DFT results

[HSE06-D3(BJ)//r2SCAN+rVV10] aminated monoclinic HfO2(001), with 3.8 bridging NH2 and 3.8 bridging OH per nm², reaction N-H* + MoO2Cl2 → N-MoO2Cl* + HCl, 1.06 nm² cell (remark: r2SCAN+rVV10 missed its lab check on barriers; a higher saddle may lie on the way; the slab has a lower form): reaction barrier from the adsorbed state = 1.24 eV, E_TS relative to the separated reactants = -0.90 eV